Computed values

NaCdAsO4 (space group Pnma); r2SCAN; electron polaron coupling constant α: 1.88; e⁻ polaron binding energy: 100 meV; effective mass of the electron polaron: 0.52 m0; Fröhlich coupling constant α for holes: 5.79; averaged LO-phonon energy E_LO: 52 meV
ZnCd₄Se₅ (space group R3m, No. 160); HSE06 + SOC; relaxation-time-normalized electrical conductivity of the undoped crystal parallel to the a axis at 900 K: 0.00056 ×10¹⁸ per Ω m s; intrinsic σ/τ along c at 900 K: 0.00051 ×10¹⁸ per Ω m s
BeSe (space group P42/mnm), holes; r2SCAN + SOC; Seebeck coefficient α for a doping density of 1e+18/cm³ at 300 K: 495 μV/K; Seebeck coefficient α for a doping density of 1e+19/cm³ at 300 K: 302 μV/K; Seebeck coefficient α for a doping density of 1e+20/cm³ at 300 K: 140 μV/K; Seebeck coefficient α for a doping density of 1e+21/cm³ at 300 K: 44 μV/K
TbNiIn (space group P-62m); r2SCAN (remark: without LO-TO splitting); highest Γ-point phonon frequency: 198 cm-1